{"compound": "Pd7Cu", "space_group": "Fm-3m", "method": "DFT-r2SCAN", "phonon-limited resistivity at 300 K [μΩ cm]": 9.6}
{"compound": "WNbCSn", "space_group": "P-6m2", "method": "PET-MAD-S 1.6 (machine-learned potential)", "elastic constant C44 [GPa]": 92.03, "Poisson's ratio (Hill average)": 0.285, "longitudinal speed of sound in a polycrystal [km/s]": 4.796, "transverse speed of sound in a polycrystal [km/s]": 2.627, "elastic Debye temperature [K]": 351.8}
{"compound": "Ca4ZnIn", "space_group": "P4/mmm", "method": "optB88-vdW", "formation energy [eV per atom]": -0.31}
{"compound": "Ba2Ag5BiSe5S", "space_group": "Cm", "method": "PET-MAD-S 1.6+D3(BJ) (machine-learned potential)", "volume [Å³ per atom]": 25.3}